Computed values

formula	symmetry	system	functional	remark	result
BiLiO$_{2}$	R$\bar{3}$m	-	DFT-PBE	-	CBM effective mass 0.38 m_e
β-HgCu$_{2}$I$_{4}$	-	-	r2SCAN+D3(BJ)	-	harmonic mean of the directional hole effective masses 0.542 m_e
TiWO$_{4}$	C2/m	biaxially strained by -1% in the (001) plane	DFT-PBE	doubtful: the gap is so narrow that the bands may be crossed or inverted	calculated lowest direct bandgap 0.538 eV
WTaS$_{2}$Se$_{2}$	P3m1	-	PBE+D3(BJ)	-	mean atomic volume 19.3 Å3/atom